First-principles data

At the DFT-HSE06 level, wurtzite AlAs (10-10) (6.9 Å slab) shows a calculated bandgap energy of 2.25 eV. In the lab, bulk AlAs (zincblende, F-43m) shows a band gap of 2.15 eV (300 K, indirect).

At the DFT-PBE level, TiNbGe2Si2 (100) in C2, no. 5 (4.3 Å slab) shows an average DOS within approximately ±0.2 eV of the Fermi level of 0.512 states/eV per atom.